AuCdAlTe3 (Cm) by MVS (remark: doubtful) -> mean electron mass 0.19 m_e
Ta$_{2}$Cr (I4/mmm, #139) by MS-PBEl -> density of states within about 0.2 eV of the Fermi level 1.099 states/eV per atom, mean Fermi velocity 3.776 10⁵ m/s
NpO2F2 (R-3m), +3% uniaxial strain along [11-20] by rVV10+SOC -> net moment 0.2 μB/atom
SnGeSe2 (Pm) by SCAN -> calculated smallest direct gap 1.017 eV
Y$_{3}$Pd$_{2}$Cd$_{4}$ (C2/m, #12) by GGA-PBEsol -> volume 22 Å³/atom
Ni$_{7}$Sn (P$\bar{6}$m2, #187) by HSE -> calculated band gap 0.0 eV
SrY2S3 (P-3m1), started as P-3m1 (form 2) by r²SCAN-L -> energy of formation -2.2 eV/atom
Ta$_{2}$Sn$_{3}$S$_{2}$Se$_{8}$ (P3m1, #156) by rev-vdW-DF2 -> volume 24 Å³/atom
SrNbS$_{3}$ (Pm$\bar{3}$m, #221) by MACE-MPA-0 (machine-learned potential) -> energy of formation -1.2 eV/atom
LaHgSbS (R$\bar{3}$m, #166) by r²SCAN -> volume 29 Å³/atom
MgSc$_{2}$O$_{4}$ (Cmce, #64) by SevenNet-0+D3(BJ) (machine-learned potential) -> energy of formation -3.2 eV/atom
GeO$_{2}$ (C2/m, #12) by HSE -> mean electron mass 0.50 m_e
C$_{6}$H$_{10}$O$_{6}$ (C2, #5), at p = 6 GPa by TASK -> calculated smallest direct gap 4.916 eV
CuInSn (F$\bar{4}$3m, #216) by MS-PBEl -> volume 21 Å³/atom
Hf4CN3 (Cmmm) by GGA-PBEsol -> volume 12 Å³/atom
PdNi3GeSi3 (R3) by GGA-PBEsol -> density of states within about 0.2 eV of the Fermi level 0.365 states/eV per atom
W4AlGeC2 (P-6m2) by r²SCAN -> calculated band gap 0.0 eV
Hf4C2AsSe (P-6m2), -0.75% biaxial strain in the (0001) plane by r²SCAN -> strain normal to the (0001) plane 0.494 %
PdSiS$_{2}$Se (C2/m, #12) by r²SCAN+rVV10 -> mean electron mass 0.46 m_e
BiInCs2I6 (Fm-3m), biaxial ε∥ = -3%, (111) plane by evGW0@PBEsol -> calculated band gap 1.0 eV
FeRuGa (Cm, #8) by HSE (remark: not the ground state) -> net moment 1.0 μB/atom
NaGaSbH (P6$_{3}$mc, #186) by r²SCAN -> energy of formation -0.3 eV/atom
Li2ReBr6 (P-31m) by rVV10 (remark: not the ground state; without LO-TO splitting) -> top optical phonon 262 cm-1
Ti$_{2}$Ta$_{2}$W$_{2}$C$_{3}$ (C2/m, #12) by r²SCAN (remark: doubtful) -> density of states within about 0.2 eV of the Fermi level 0.253 states/eV per atom
W2S3 (P21/m) by MVS -> density of states within about 0.2 eV of the Fermi level 0.269 states/eV per atom
RbAmO2F2 (R-3m), +0.75% biaxial strain in the (11-20) plane by HSE12s -> net moment 0.7 μB/atom
HfZrVTe6 (R3) by HSE06+D3(BJ) -> calculated band gap 0.0 eV
HfPdAuAl (F$\bar{4}$3m, #216) by GGA-PBEsol -> elastic constant C44 25.30 GPa, Poisson's ratio (Hill average) 0.456, longitudinal speed of sound in a polycrystal 3.845 km/s, transverse speed of sound in a polycrystal 1.096 km/s, elastic Debye temperature 145.4 K
MgTl$_{2}$CdF$_{6}$ (P4/mmm, #123), at p = 3 GPa by RS-DDH (remark: doubtful: the step to a band edge, which was taken from another method's bands, may not hold here) -> calculated band gap 5.9 eV
AgAlTiSe$_{4}$ (I$\bar{4}$, #82) by SCAN -> calculated band gap 1.3 eV
TiMoN$_{2}$ (P$\bar{3}$m1, #164) by GGA-PBEsol -> volume 10 Å³/atom
ScPtPd$_{2}$ (P4/mmm, #123) by HSE -> calculated band gap 0.0 eV